Computed values

In the lab, TiO2 (rutile, P42/mnm) shows a highest zone-centre phonon of 826 cm⁻¹ (Raman-active B2g mode). According to rVV10, TiO₂ (#160) (remark: without LO-TO splitting) has a maximum zone-center phonon frequency (no LO-TO splitting) of 720 1/cm.